Calculated properties

PBE predicts that Pb3SeTe2 (space group P3m1) has an energy of formation of -0.31 eV/atom.
BLYP predicts that Li3NbS4 (space group P-43m) has an energy of formation of -1.39 eV/atom.
RPBE gives La2BiAlO6 (space group P-6m2) an energy of formation of -2.55 eV/atom.
MACE-MPA-0 (machine-learned potential) predicts that W2MoN3 (space group Amm2) has an energy of formation of -0.31 eV/atom.
r2SCAN gives WHf2ReS5Se3 (space group Pm) (remark: doubtful: it includes the strain energy of another functional's geometry) an energy of formation of -1.00 eV/atom.
PBE gives PbCaCd2O4 (space group P4/mmm) an energy of formation of -1.24 eV/atom.
rev-vdW-DF2 gives Pb2Si3C3Sn2 (space group R3m) an energy of formation of 0.33 eV/atom.
rSCAN predicts that GaAlNBi (space group Pmm2) has an energy of formation of -0.13 eV/atom.
r2SCAN predicts that W3Mo2Si10 (space group C2/m) has an energy of formation of -0.37 eV/atom.
PET-MAD-S 1.6 (machine-learned potential) gives NbMo (space group Pm-3m) an energy of formation of -0.10 eV/atom.
WC gives SiGe (space group P63/mmc) (remark: doubtful: it includes the strain energy of another functional's geometry) an energy of formation of 0.29 eV/atom.
r2SCAN predicts that Pb3Sn2TiO9 (space group Pm) has an energy of formation of -1.93 eV/atom.
LDA predicts that Pb6Hg2S3Se5 (space group Pm) (remark: doubtful: it includes the strain energy of another functional's geometry) has an energy of formation of -0.42 eV/atom.
PET-OMAD-S (machine-learned potential) predicts that Rb2ClBr (space group P4/mmm) has an energy of formation of -1.87 eV/atom.
PBEsol gives TiGeSiO6 (space group P2) an energy of formation of -2.52 eV/atom.
SevenNet-0 (machine-learned potential) gives Mg4NSbCl2 (space group I-4m2) an energy of formation of -0.83 eV/atom.